DFT results

Crystal  Symmetry  Functional  Calculated band gap [eV]
perovskite strontium molybdenum trioxide  Pm-3m, no. 221  r²SCAN  0.00
cubic perovskite LiEuH3  -  r²SCAN  0.00